First-principles data

At the Boltzmann equation in PET-OMat, on a structure that the potential relaxed and DFT didn't, with Mn's mass set to 96 level, wolframite-type MnMoO₄ (temperature: 300, mass of: Mn, mass: 96.0) (remark: without scattering by spins) shows a MLIP-based phonon thermal conductivity in the b direction at 300 K from Boltzmann transport theory with one element's mass artificially altered of 2.29 W/m·K and a lattice thermal conductivity along the c axis at 300 K (BTE, machine-learning potential) with the atomic mass of one element changed of 5.95 W/m·K.